clean (100) facet of the cubic polymorph of TaN (distorted structure), surface Ta atom (bonded to 5 N, and to C of the adsorbate; 0.6 Å below the adsorbate-free surface's top heavy atom; one of 2 alike) beside reacted CF2 (split into C (on N and Ta) and 2 × F (on Ta)), coverage 0.65 × 10¹⁴ cm⁻² / RPBE ΔSCF on r²SCAN+rVV10 geometries (remark: its lab check passed, but had no case like this; the thin slab distorts; the surface is metastable, as it has a lower form; the slab is probably too thin, so it may be 0.4 eV off; other products may be lower) / Ta 4f7/2 relative binding energy (substrate line set to zero): -0.06 eV